Calculated properties

compound  space group  system  functional  calculated E_gap [eV]
U4CPS2  R-3m  -  r2SCAN meta-GGA  0.00
perovskite LuGaO3  Pnma  -  HSE06 hybrid DFT  5.72
AgTaS2 (silver tantalum sulfide)  P6_3mc  -  r²SCAN+rVV10  0.00
VWP2 (vanadium tungsten phosphide)  P6_3/mmc  -  r2SCAN meta-GGA  0.00
KCu3Te2  C2/m  -  HSE06 hybrid DFT  1.36
RbCuF3  I4/mcm  -  HSE06 hybrid DFT  4.63
lithium zinc orthosilicate  C222_1  start: r²SCAN  GW (G₀W₀@r²SCAN)  7.16
dilithium chromate  Fd-3m  -  DD-r²SCANH  4.88
Ba2LaOsO6 (barium lanthanum osmium oxide)  R-3  -  HSE06 hybrid DFT  2.08
Tl3OI  P63/mmc  -  HSE06 hybrid DFT  1.79
SrNH  Pnma  start: HSE06  GW (G₀W₀@HSE06)  4.00
Zn4ThN4 (zinc thorium nitride)  P-3m1  -  HSE06 hybrid DFT  0.43